Calculated properties

compound & space group & system & theory & result \\
\hline
RhNiAl2 & Fm-3m & - & PBEsol & lowest zone-center optical phonon frequency (negative if imaginary) 168.6 1/cm \\
In2Ga2AlSb5 & #160 & - & PBEsol & lowest zone-center optical phonon frequency (negative if imaginary) 26.45 1/cm; κl,avg (300 K) 10.31 W/mK; κ_lat ⊥ c at 300 K 11.44 W/mK; direction-averaged lattice contribution to the thermal conductivity at 300 K with every element isotopically pure 10.41 W/mK \\
MgScYAl & F-43m & - & LDA & lowest zone-center optical phonon frequency (negative if imaginary) 189.4 1/cm \\
WPdCu & #63 & - & PET-OMat-S (machine-learned potential) & lowest zone-center optical phonon frequency (negative if imaginary) 67.79 1/cm \\
YScIn2N4 & #10 & - & PBEsol & lowest zone-center optical phonon frequency (negative if imaginary) 105.6 1/cm; ε∞ (isotropic average) 9.049; direction-averaged n(0) 3.008 \\
Zn5SSe3Te & #160 & - & Stillinger-Weber (force field) & lowest zone-center optical phonon frequency (negative if imaginary) 42.92 1/cm \\
In2PAs & #160 & ε_biax = +3% in the (0001) plane, all other strains zero & PET-OMat-S (machine-learned potential) & lowest zone-center optical phonon frequency (negative if imaginary) 39.53 1/cm \\
W4AlC2As & #187 & - & MACE-MPA-0 (machine-learned potential) & lowest zone-center optical phonon frequency (negative if imaginary) 48.13 1/cm \\
ZnMoN2 & #186 & ε_biax = +2% in the (10-10) plane & r2SCAN & lowest zone-center optical phonon frequency (negative if imaginary) 63.22 1/cm \\
RhCo3Zn4 & #123 & fixed RhPt3Zn4 cell & PBEsol & lowest zone-center optical phonon frequency (negative if imaginary) -35.39 1/cm \\
KRhSe2 & #164 & - & PBEsol & lowest zone-center optical phonon frequency (negative if imaginary) 96.39 1/cm \\
CsYSSe & R3m & - & PET-OMAD-S (machine-learned potential) & lowest zone-center optical phonon frequency (negative if imaginary) 66.87 1/cm; κl,avg (300 K) 2.798 W/mK; κ_lat ⊥ c at 300 K 3.307 W/mK; c-axis κ_lat at 300 K 1.781 W/mK; direction-averaged lattice contribution to the thermal conductivity at 300 K with every element isotopically pure 2.818 W/mK \\